Simulation summary

Formula  Space group  System  Functional  Remark  ⁸⁹Y isotropic hyperfine coupling constant [MHz]  Axial component b of the ⁸⁹Y hyperfine tensor (where A∥ = a + 2b) [MHz]
cubic yttria  Ia-3, #206  Si_Y-V_O pair, charge +2, spin 1/2, on the Y site with 6 O at a mean 2.28 Å, about C1 symmetry, nucleus: Y with 5 O at 2.20 to 2.51 Å, 4.01 Å from the atom with the most spin  HSE06  hardly checked against measurements for such a metal; the orbital term is left out, and may be large; the isotropic part lacks core polarization  -63.8  -5.43